HgMnTeO6 [P321] / r²SCAN+U / rigidity modulus 53 GPa / elastic modulus (E) 142 GPa
LiTeOF5 [P1] / HSE / computed Eg^dir 4.81 eV / computed band gap with SOC 4.81 eV